Computed values

| compound | space group | case | method | result |
|---|---|---|---|---|
| TlPbI3 | Pm-3m | - | WC | hole mass (harmonic mean over directions) 0.121 m_e |
| Al4PSb3 | Pmm2 | (001) biaxial strain, ε = -1% | PBEsol | lattice constant a 4.194 Å; lattice constant b 8.406 Å; lattice constant c 6.025 Å; density 3.941 g/cm³; mean distance to the nearest neighbour 2.518 Å; shortest distance from Sb to its first shell of neighbours 2.629 Å |